DFT results

Calculations on a boron-on-nitrogen antisite defect in hexagonal BN (at the measured lattice, charge -1, spin 1/2, about C3v symmetry, nucleus: B with 3 N at 1.45 Å, 2.87 Å from the atom with the most spin) with r2SCAN on HSE06 geometries yield a C$_Q$(¹¹B) of 3.77 MHz and a Voronoi spin population of the atom of 0.018 electrons.